First-principles data

Nb19Ge5 in P-3, No. 147, (11-21) surface by r²SCAN -> surface energy per unit area 2.28 J m⁻²
CoNiBe2 in P4/mmm, No. 123, (311) surface, non-spin-polarized by r²SCAN -> surface energy per unit area 3.33 J m⁻²
Sc6O5N in P4/mmm, (110) surface by r²SCAN -> surface energy per unit area 1.18 J m⁻²
NbV2O7 in Pa-3, (110) surface by r²SCAN -> surface energy per unit area 0.76 J m⁻²
ReRuB4 in P-6m2, No. 187, (20-21) surface by r²SCAN -> surface energy per unit area 3.17 J m⁻²
GaGeSi3As in P212121, (104) surface by r²SCAN -> surface energy per unit area 1.10 J m⁻²
Ti5HgB8 in Pmmm, No. 47, (001) surface by r²SCAN -> surface energy per unit area 1.45 J m⁻²
ZnBeMn2Ga4Mo3O16 in P3m1, (11-20) surface by r²SCAN -> surface energy per unit area 1.38 J m⁻²
Mg4P6N12Te in R3m, No. 160, (11-20) surface by r²SCAN -> surface energy per unit area 1.78 J m⁻²
Mg2Ga4Sn in I4/mmm, (110) surface by r²SCAN -> surface energy per unit area 0.71 J m⁻²
CoOs2P6 in P-1, No. 2, (20-3) surface, non-spin-polarized by r²SCAN -> surface energy per unit area 1.58 J m⁻²
MgZn2O3 in R3m, No. 160, (11-20) surface by r²SCAN -> surface energy per unit area 1.28 J m⁻²
La15Al15HfSnO48 in R3, No. 146, (01-12) surface by r²SCAN (remark: may be polar) -> surface energy per unit area 1.47 J m⁻²
Rh3PbSn2 in P-62m, No. 189, (0001) surface by r²SCAN -> surface energy per unit area 1.28 J m⁻²
K2Na5F in P-3m1, No. 164, (01-11) surface by r²SCAN -> surface energy per unit area 0.19 J m⁻²
Ba3Ag2Si2Te8 in I-42d, No. 122, (100) surface by r2SCAN+rVV10 -> surface energy per unit area 0.44 J m⁻²
Ca3N2 (tricalcium dinitride) in C2/m, No. 12, (20-1) surface by r²SCAN -> surface energy per unit area 0.55 J m⁻²
LiZnTiVN4 in Pc, (102) surface by r²SCAN -> surface energy per unit area 1.00 J m⁻²
CuB3SeS3 in C2/m, (110) surface by r²SCAN -> surface energy per unit area 0.61 J m⁻²
Y2Bi3Te in P4/nmm, No. 129, (102) surface by r2SCAN+rVV10 -> surface energy per unit area 0.66 J m⁻²
Rb3ReO5 in P-3, No. 147, (0001) surface by r²SCAN -> surface energy per unit area 0.21 J m⁻²
LiCu2Sn in Fm-3m, (331) surface by r²SCAN (remark: perhaps lowered by a distortion) -> surface energy per unit area 0.85 J m⁻²
Zn2Ga2Te3 in I41/amd, No. 141, (102) surface by r2SCAN+rVV10 -> surface energy per unit area 0.61 J m⁻²
Ti2VMoC4 in R-3m, No. 166, (01-18) surface by r²SCAN -> surface energy per unit area 1.48 J m⁻²
Sr3W2O7 in I4/mmm, No. 139, (103) surface by r²SCAN (remark: perhaps lowered by a distortion) -> surface energy per unit area 1.07 J m⁻²
NF3 in Fd-3, (331) surface by r2SCAN+rVV10 (remark: perhaps lowered by a distortion) -> surface energy per unit area 0.02 J m⁻²
Sn4GePI in Fdd2, No. 43, (010) surface by r²SCAN -> surface energy per unit area 0.37 J m⁻²
NiTe (nickel monotelluride) in R3m, No. 160, (12-32) surface, non-spin-polarized by r²SCAN -> surface energy per unit area 0.55 J m⁻²
Cd2Sn5O9Te2 in P1, No. 1, (001) surface by r2SCAN+rVV10 -> surface energy per unit area 0.12 J m⁻²
Li2ZnSnTe4 in I-4, (112) surface by r2SCAN+rVV10 -> surface energy per unit area 0.48 J m⁻²
Li21Cr6Mn2Si16H2F17 in I4/mmm, No. 139, (001) surface by r²SCAN -> surface energy per unit area 1.47 J m⁻²
InSn2Br5 in I4/mcm, (301) surface by r2SCAN+rVV10 -> surface energy per unit area 0.25 J m⁻²